Within HSE06 (partly with r2SCAN force constants) + T-matrix and Boltzmann transport, a Li substitutional on Si (Li_{Si}) in 3C-SiC in F-43m (1 × 10^20 defects per cm^3, each with charge -1 and 2 unpaired electrons, no phonon scattering by free carriers) (remark: the same calculation in r2SCAN missed its lab check on dopants that give free carriers; the defect's scattering is probably a little low; leaves out scattering by the defect's spin or reorientation; may not be converged in the phonon mesh; rough, as its electronic state depends on the k-points) is found to have a lattice thermal conductivity at 300 K with defect scattering from force-constant changes only of 222 W/m-K.